[DFT-HSE06] CsAsS2 (Cc): calculated direct gap Eg^dir = 3.50 eV
[HSEsol] NaBeAs (F-43m, no. 216): calculated direct gap Eg^dir = 2.92 eV, mass density = 3.71 g/cc, E_hull (compound itself excluded from the hull) = 312 meV atom⁻¹; vs measured: NaBeAs (Ni2In type, P63/mmc): density 3.16 g/cm³ (directly measured density)
[DFT-HSE06] KScPdSn (F-43m, no. 216): calculated direct gap Eg^dir = 1.16 eV
[DFT-HSE06] Cu2MgTe2 (P-3m1, no. 164): calculated direct gap Eg^dir = 1.88 eV
[DFT-HSE06] VPtAl (F-43m, no. 216): calculated direct gap Eg^dir = 0.87 eV
[DFT-HSE06] LaPtO3 (P21/c, no. 14): calculated direct gap Eg^dir = 2.52 eV
[r2SCAN0] ordered Rb0.2Li0.8F (I-4, no. 82): calculated direct gap Eg^dir = 10.38 eV, mass density = 2.95 g/cc, E_hull (compound itself excluded from the hull) = 90 meV atom⁻¹
[r2SCANh] RbLaAlF7 (P21): calculated direct gap Eg^dir = 8.77 eV, mass density = 4.35 g/cc, E_hull (compound itself excluded from the hull) = 32 meV atom⁻¹